When the (01-12) surface plane of PbZnF6 (space group R-3, no. 148) (against: GaN) is calculated with band alignment in DD-RSH-CAM (as a correction to r²SCAN+rVV10), the DD-RSH-CAM conduction band offset relative to GaN is -3.63 eV, the hole injection barrier from GaN (DD-RSH-CAM) is 7.39 eV and the limiting band offset for confining carriers in GaN (DD-RSH-CAM) is -3.63 eV.